1. a-InGaZnO4 obtained at a quenching rate of 270 K ps⁻¹, Ga atom (neighbours O at 1.77, 1.85, 1.89 and 1.91 Å; nearest metal Ga at 2.98 Å; 2.09 Å from the defect) at an O vacancy (charge +2; the missing O was bonded to 1 In and 2 Ga; nearest metals Ga at 1.6 Å, Ga at 2.1 Å, In at 2.3 Å, In at 3.3 Å and Zn at 3.6 Å): LAK on r²SCAN geometries (remark: such values missed their lab check; a learned potential made the glass; includes a lasting rearrangement of the glass) ⁷¹Ga quadrupolar coupling constant C_Q -28.6 MHz, quadrupole asymmetry parameter η 0.67